Computed values

| Compound | Space group | System | Theory | Result |
|---|---|---|---|---|
| CrB-type YGe | Cmcm | uniaxially strained by -3.6% along [100] | PET-OMat-S (machine-learned potential) | lowest zone-center optical phonon frequency (negative if imaginary) 94.00 cm-1 |
| Hg5Se2Te3 | I-4m2 | - | PET-OMAD-S (machine-learned potential) | stiffness matrix element C44 18.42 GPa; ν_VRH 0.372; longitudinal sound speed in the polycrystalline material 2.759 km s⁻¹; shear sound speed (polycrystalline) 1.246 km s⁻¹; elastic-constant Debye temperature TD 131.4 K |